formula	symmetry	system	functional	remark	result
ordered Mg₀.₂₅Zn₀.₇₅S₀.₇₅Te₀.₂₅	Amm2	-	DFT (r2SCAN)	-	static k value 9
zircon-type HfO₄Si	-	+2% biaxial strain in (110), no Poisson relaxation	DFT (r2SCAN)	-	strain energy per atom 14.50 meV atom⁻¹; half-trace of the in-plane stress tensor (compression negative) 10.34 GPa
ordered ZnS₀.₂₅Se₀.₂₅Te₀.₅	P3m1	-	MACE-MPA-0 (machine-learned potential)	without LO-TO splitting	maximum zone-center phonon frequency (no LO-TO splitting) 279 1/cm
molybdenum germanide MoGe	P4/nmm	-	PET-OMAD-S (machine-learned potential)	-	volume 15 Å3/atom